Computed values

Task: estimate the rev-vdW-DF2 result for the surface step Mo(acac)3* → Mo(CH3C(O)CC(CH3)O)(acac)2* + H* on a slab of Mo(110) carrying 14.3 preadsorbed Al atoms per nm² (1.75 nm² cell, acac: acetylacetonate).
Answer: d_TS(C-H), breaking bond 1.71 Å, modulus of the imaginary harmonic frequency of the transition structure on a rigid slab 962 1/cm and net charge on the adsorbate at the saddle point (Bader partitioning) -2.23 e